Computed values

Within PET-OMAD-S (machine-learned potential), WPd₅Cu₄(101) surface in P4/mmm, #123 (d_slab = 11.0 Å) is found to have a specific surface energy of 1.99 J m⁻².